Simulation summary

Compound & Symmetry & Method & Shear modulus [GPa] & Young's modulus [GPa] & Poisson ratio & Density [g/cm³] & Hydrostatic bulk modulus [GPa] & Universal anisotropy index \\
\hline
NbMo$_{4}$Ir$_{5}$ & P4/mmm & r2SCAN & 176 & 446 & 0.27 & 16 & 320 & 0.65 \\
Ca$_{2}$Rh$_{5}$Ga$_{4}$ & Fmmm & r2SCAN & 42.4 & 113 & 0.33 & 7.25 & 110 & 0.30 \\
Sr$_{2}$RhAuN & P4/mmm & r2SCAN & 37.3 & 96.0 & 0.29 & 7.41 & 67.7 & 1.9 \\
YbTi$_{2}$Al$_{20}$ & Fd$\bar{3}$m & r2SCAN & 61.4 & 151 & 0.23 & 3.48 & 92.7 & 0.25 \\
WCoCa$_{2}$O$_{6}$ & R3 & r2SCAN+U & 59.3 & 155 & 0.31 & 5.88 & 125 & 0.36 \\
VNi$_{5}$Zn$_{2}$ & I4/mmm & r2SCAN & 93.5 & 243 & 0.30 & 8.79 & 199 & 1.1 \\
Zn$_{4}$MnO$_{5}$ & P3m1 & r2SCAN+U & 37.7 & 104 & 0.38 & 5.44 & 142 & 0.14 \\
La2IrAl3 & R-3m & r2SCAN & 50.7 & 129 & 0.27 & 7.36 & 94.4 & 0.12 \\
BaPtAg$_{2}$ & R3m & r2SCAN & 20.3 & 54.0 & 0.33 & 8.78 & 50.9 & 2.2 \\
ZrCu$_{3}$Si$_{2}$ & C2/m & r2SCAN & 66.7 & 174 & 0.31 & 6.69 & 151 & 0.76 \\
Y$_{2}$CuZn$_{3}$Ga$_{4}$ & P$\bar{4}$m2 & r2SCAN & 44.1 & 114 & 0.29 & 6.74 & 89.7 & 0.36 \\
Sr$_{3}$Pd$_{4}$Ga$_{2}$ & C2/m & r2SCAN & 23.1 & 61.7 & 0.33 & 6.57 & 61.0 & 0.56 \\
La$_{3}$InB & Pm$\bar{3}$m & r2SCAN & 24.8 & 63.0 & 0.27 & 5.89 & 46.3 & 0.06 \\
MoGaAl & P1 & r2SCAN & 82.6 & 211 & 0.27 & 7.05 & 153 & 0.77 \\
BaMo$_{2}$F$_{8}$ & Immm & r2SCAN+U & 24.9 & 65.4 & 0.31 & 4.95 & 49.9 & 7.4 \\
GaSbTe$_{3}$ & P2$_{1}$/m & r2SCAN+rVV10 & 12.0 & 30.6 & 0.27 & 5.74 & 18.9 & 2.6 \\
Mn$_{4}$SiO$_{4}$(TeO$_{3}$)Cl$_{2}$ & P2$_{1}$/m & r2SCAN+U+rVV10 & 20.4 & 55.6 & 0.36 & 4.22 & 61.4 & 2.8 \\
C$_{14}$H$_{24}$Ag$_{2}$F$_{4}$O$_{4}$S$_{4}$ & P$\bar{1}$ & r2SCAN+rVV10 & 6.5 & 17.2 & 0.33 & 2.16 & 15.9 & 1.4 \\
half-Heusler ScPdSb & F$\bar{4}$3m & r2SCAN & 50.6 & 132 & 0.30 & 7.11 & 109 & 0.22 \\
Zr$_{2}$Pd$_{3}$Pt$_{3}$ & Pmmm & r2SCAN & 98.6 & 256 & 0.30 & 14 & 213 & 0.20 \\
CeRhAl & Pnma & r2SCAN & 32.3 & 86.9 & 0.35 & 7.56 & 92.7 & 0.32 \\
B1 holmium monosulfide & - & r2SCAN & 49.9 & 130 & 0.30 & 7.99 & 108 & 3.4 \\
LaRh$_{4}$Zn$_{8}$ & I4/mmm & r2SCAN & 48.5 & 129 & 0.33 & 8.75 & 127 & 2.2 \\
Cu$_{6}$OF$_{11}$ & P1 & r2SCAN & 35.1 & 93.5 & 0.33 & 5.00 & 89.5 & 2.1 \\